Computed values

hexagonal FeGe [P6/mmm] by DFT (PBEsol) => density of states within about 0.2 eV of the Fermi level 0.772 states/eV per atom, spin polarisation near the Fermi level -56.05 %, largest spin moment on one atom 1.371 μB [experimental value: ordered moment = 1.7 μB (hexagonal, for Fe, neutron diffraction)]
Ta2WTiC4 [Cmmm] by MACE-MPA-0 (machine-learned potential) => volume 10.7 Å³ per atom
Ba1 Li2 O4 Ti1 [I-42m], +0.75% [001] uniaxial strain by DFT-LDA => volume 12.6 Å³ per atom
Ba1 P4 Pd2 [I4/mmm] by PET-OMat-S (machine-learned potential) (remark: without LO-TO splitting) => highest zone-center phonon frequency 449 cm⁻¹